Crystal & Functional & Remark & Insulator density [g/cm³] & Insulator's optical permittivity \\
\hline
amorphous Ti0.9Nd0.1O1.95/InGaAs2 & r2SCAN & a learned potential made the glass; this method failed its lab check & 3.728 & 4.543 \\